r²SCAN run on scheelite-type YAsO4 (I41/a) finished: electron mass (in the ab plane) = 0.51 m_e, electron mass (along c) = 0.59 m_e
r²SCAN run on C2Ti3 (Fddd) finished: interband ε2 (0.5 eV) = 55, interband ε2 (0.75 eV) = 28, interband ε2 (1 eV) = 25, interband ε2 (1.25 eV) = 24, interband ε2 (1.5 eV) = 22, interband ε2 (2 eV) = 15